First-principles data

PBE+U predicts that TiCrO3F2 (space group Cmcm, #63) has a ΔEf of -2.8 eV/atom.
r²SCAN gives Cd3ZnS3Se (space group Pm) a ΔEf of -0.8 eV/atom.
PET-MAD-S 1.6 (machine-learned potential) predicts that ordered Sc0.8Ga0.2N (space group R3m, #160) has a ΔEf of -1.6 eV/atom.
PBE predicts that InCoO3 (space group P63/mmc) has a ΔEf of -1.2 eV/atom.